compound, case, method, remark, result
"O vacancy with 2 neighboring O replaced by 2 N, near the a-La₂O₃/a-SiO₂ interface", "within non-crystalline La₂O₃, 1.8 Å from interface no. 1", hybrid DFT (HSE06), one site in one model; a metastable level; involves a charge at which two N have bonded as N2 or its anion; the defect moves or rebonds away from this site; includes a wider rearrangement of the stack; this method missed its lab check, transition level above valence band of amorphous La2O3 (+1/0) 2.56 eV
vacant O site near the boundary between non-crystalline La₂O₃ and non-crystalline HfO₂, "z = 3.2 Å into a-HfO₂ (z = 0 at interface 1), bonding neighbors: 4 Hf", HISS, one site in one model; the glass itself may hold the carrier; the defect moves or rebonds away from this site; not converged with the cell's size; a lower structure may be missing; the same calculation in HSE06 missed its lab check, transition level above valence band of amorphous La2O3 (+2/0) 4.51 eV